formula & space group & case & method & remark & change in the rigid work of separation per Bi atom (from the pure crystal's) [eV] & peak traction (in rigid separation, estimated at r2SCAN's peak opening) [GPa] & relative change in the peak traction (from the pure crystal's, estimated at r2SCAN's peak opening) [%] \\
\hline
Al & Fm-3m & cleavage through a sheet of Bi on Al sites in the (111) plane, 3.63 Bi per nm² or 1 per 4 primitive cells of the plane, neutral cell, cut between atomic planes 2.30 Å apart & PBEsol on rescaled r²SCAN geometries & not checked against measurements; the guests' form in the crystal is probably only metastable & -0.90 & 8.48 & -30.2 \\